Calculated properties

KPbPu₂Br₈ (P2/m) by r2SCAN+rVV10 → saturation magnetisation μ_0M_s 0.29 T, spin polarization P at the Fermi energy 100 %
NiPS (P2₁3) by r²SCAN → saturation magnetisation μ_0M_s 0.15 T, spin polarization P at the Fermi energy -45 %
Sr₁₂MgZn₆ (Im-3) by r²SCAN → saturation magnetisation μ_0M_s 0.016 T, spin polarization P at the Fermi energy -24 %
CoGa₄ (Im-3m) by r²SCAN → saturation magnetisation μ_0M_s 0.15 T, spin polarization P at the Fermi energy -13 %